Formula, Symmetry, System, Method, Result
Mg2SnSiP4 (100), "I-4, tetragonal", film 8.7 angstroms in thickness, N12-SX, calculated E_gap 1.65 eV
Ba2HgAsSb (010), "P21/m, monoclinic", film 7.1 angstroms in thickness, r²SCAN, conduction band minimum below the vacuum level 3.01 eV
Ta4AlSi, "I422, tetragonal", -, r²SCAN, N(E) within ~0.4 eV of E_F 0.563 states/eV per atom
monoclinic strontium orthosilicate, -, "H replacing O (H_{O}) (site 3 of 4), sublattice concentration 1/16", r²SCAN, length of lattice vector a 5.704 Å; cell length b 7.089 Å; length of lattice vector c 11.11 Å; avg. dopant–NN distance 1.705 Å; ΔV/V (per-atom volumes) 0.431 %